First-principles data

With HSE06 on r²SCAN geometries, we obtain for a Zn atom (bonded to 4 O at 1.91 to 2.08 Å) in amorphous gallium zinc oxide with an atomic Ga:Zn ratio of 1:5 (melt-quench model no. 3, without defects) (remark: such values missed their lab check; a learned potential made the glass) a zinc-67 quadrupolar coupling C_Q of -22.4 MHz.
Calculations on Pt on the Zn site in zinc oxide (q = -1, S = 1/2, Pt relaxed off-site, no electron-phonon scattering, defect density 1e20 cm⁻³) with HSE06 (partly with r²SCAN force constants) + T-matrix and Boltzmann transport (remark: the same calculation in r2SCAN missed its lab check on dopants that give free carriers; leaves out scattering by the defect's spin or reorientation) yield an avg. phonon-defect scattering rate (ΔM only, f = 1.5 THz) of 7.8 ns⁻¹, an avg. phonon-defect scattering rate (ΔM only, f = 2 THz) of 65 ns⁻¹, an avg. phonon-defect scattering rate (ΔM only, f = 3 THz) of 34 ns⁻¹ and an avg. phonon-defect scattering rate (ΔM only, f = 4 THz) of 29 ns⁻¹.
Calculations on Ba on the Al site in magnesium aluminate spinel with DD-RSH-CAM (remark: a lower state may be missing; the host's gap may be too wide; this method missed its lab check) yield a (2+/+) double donor level above the valence band of 1.74 eV, a (2+/+) double donor level below the conduction band of 7.50 eV, a (+/0) donor level above the valence band of 2.57 eV, a (+/0) donor level below the conduction band of 6.66 eV, a (0/-) acceptor level above the valence band of 2.96 eV and a (0/-) acceptor level below the conduction band of 6.27 eV.
Calculations on W on Ga's site with added H near the interface of amorphous Al2O3 on β-Ga2O3(-201) (2.3 Å into the β-Ga2O3 from interface 1) with HSE06 (remark: one site in one model) yield a net spin magnetic moment in charge state 0 of 2 μ_B and a highest Hirshfeld atomic spin density, on W, q = 0 of 1.58 μ_B.
With PBEsol, we obtain for polar orthorhombic (Pca21) ZrO2 with Zn on 3.12% of the cation sites and compensating vacancies on 1.56% of the O sites ((111) film at -2% biaxial strain, one quasi-random Zr31ZnO63 cell, uniform polarization reversal through the tetragonal structure) (remark: the same calculation in r2SCAN+rVV10 missed its lab check; real films switch at far lower fields) an intrinsic coercive field from max. dE/dP along the path, forward switching of 7.3 MV/cm and an E$_c$,int from the path's maximum slope, backward direction of 5.4 MV/cm.
With DD-r²SCAN, we obtain for a vacancy of O next to a vacancy of O in alpha-Al2O3 (R-3c) (net spin 1 μB at charge +3 and 0 μB at charge +2) (remark: one charge is never the lowest (negative U); a lower electronic state was found; the pair isn't bound at some charges; such values missed their lab check) an emission FWHM at 0 K for electron capture in charge state +3 of 0.71 eV and an emission linewidth at 0 K for hole capture by the +2 charge state of 0.74 eV.
Calculations on Ir migration by the vacancy mechanism in RhSi (Pnma) (on Rh's site, paired with a vacancy of Rh, axes b < a < c) with r2SCAN yield a Bader charge on Ir at the saddle point of -1.70 e, a magnetic moment of Ir at the transition state of 0 μ_B, a saddle-point relaxation volume of -0.4 Å^3 and a nearest iridium-silicon distance at the transition state of 2.25 Å.
With PBEsol on rescaled r²SCAN geometries, we obtain for a freestanding NW (wire axis ∥ [111], D = 2.41 nm) of cubic aluminum (Fm-3m) (199 atoms per unit cell, T = 300 K, transport along the wire axis) (remark: not checked against measurements; the k-mesh may miscount a channel) a ballistic conductance at E − E$_F$ = -0.2 eV of 38.5 G₀, a ballistic conductance at E − E$_F$ = -0.1 eV of 30.4 G₀, a ballistic conductance at E − E$_F$ = +0.1 eV of 39.7 G₀ and a ballistic conductance at E − E$_F$ = +0.2 eV of 45.6 G₀.
Calculations on O migration by the interstitial mechanism in Ta5N6 (P63/mcm) (in the fastest direction, along [001], under 1 bar of O2, as if the solution stayed dilute and no compound formed) with r²SCAN + harmonic transition-state theory (remark: not checked against measurements; the real crystal is probably full of vacancies, unlike this ideal one; a lower path may have been missed) yield a log10 permeability in atoms/(m·s) at 100 °C of -18.5, a log10 permeability in atoms/(m·s) at 400 °C of -2.3 and a log10 permeability in atoms/(m·s) at 800 °C of 5.2.
With HSE06+D3(BJ), we obtain for tungsten on the hafnium site near the a-HfO$_2$/1L-WS$_2$ interface (z = 2.2 Å into a-HfO$_2$ (z = 0 at interface 1), bonding neighbors: 7 O) (remark: one site in one model; not converged with the cell's size; its depth differs with its charge; this method missed its lab check) an energy separation from the monolayer WS$_2$ VBM up to the (+2/+1) transition level of 1.76 eV, an E$_{CBM}$(monolayer WS$_2$) − ε(+2/+1) of 0.31 eV, a thermodynamic transition level ε(+2/+1) relative to the valence band maximum of amorphous HfO$_2$ of 3.03 eV and an E$_C$ − E$_t$ (+2/+1, a-HfO$_2$) of 2.52 eV.
With HSE06, we obtain for the Bi-vacancy pair ($\mathrm{Bi_{Si}}$–$\mathrm{v_{Si}}$) in silicon (charge -1, spin 1, about C3v symmetry, nucleus: Bi with 3 Si at 2.71 Å, part of the defect, 3.27 Å from the atom with the most spin) a spin-up minus spin-down electron count in the atom's Voronoi cell of 0.007 electrons, a N$_s$↑ − N$_s$↓ in the atom's PAW sphere of -0.002 electrons, a l = 1 component of the spin population in the atom's PAW sphere of -0.031 electrons and an atomic d spin population ρ$_d$ (PAW sphere) of 0.018 electrons.
With rev-vdW-DF2//r²SCAN+rVV10, we obtain for the etch step (*As)2(*AsBr)GaBr → the surface without it + GaBr(g) (GaBr leaving; once the site has reacted with 1 Br2) on bare (110)-oriented GaAs substrate (in-plane cell area of 1.35 nm²) (remark: not checked against measurements; a spin crossing wasn't calculated; a structure isn't fully relaxed; it's only for a move to another site; the saddle may be that of another motion) a forward barrier height ΔE‡ of 2.07 eV and a reverse activation barrier with respect to the adsorbed final state of 0.98 eV.